First-principles data

| Crystal | Symmetry | System | Method | Remark | Result |
|---|---|---|---|---|---|
| ZnCN₂ | R-3m | - | PET-MAD-S 1.6 (machine-learned potential) | - | formation energy -0.17 eV/atom |
| Nb₃Zn₂In | P4/mmm | - | HSE06 | without LO-TO splitting | highest zone-center phonon 239 cm-1 |
| CaMgVI₆ | P312 | (0001) biaxial strain, ε∥ = +2%, ε⊥ = 0 | r²SCAN+D3(BJ) | - | magnetic moment 0.33 μB/atom |
| K₂SnH₆ | Fm-3m | - | DD-r²SCANH | - | computed smallest direct gap 4.037 eV |